First-principles data

| Compound | Space group | Case | Theory | Result | expt. |
|---|---|---|---|---|---|
| B3Ru2 | No. 194 | - | r2SCAN | near-Fermi-level density of states (DOS, window half-width ≈ 0.4 eV) 0.201 states/eV per atom | - |
| ilmenite-type MgGeO3 | R-3 | (11-20) surface, 9.9 Å film | PBEsol | conduction band minimum below the vacuum level 4.34 eV | - |
| Os | P63/mmc | (10-10) surface, 14.2 Å film | r2SCAN | calculated energy gap 0.00 eV | bulk Os (P63/mmc): band gap = 0 eV (a metal, no gap) |
| As3Ga4Sb | No. 215 | neutral As vacancy (V_{As}), supercell of 32 atoms | PBEsol | mean radial shift ⟨Δr⟩ of the defect's first neighbours (negative if inward) -0.397 Å; maximum atomic displacement in the host lattice 0.620 Å | - |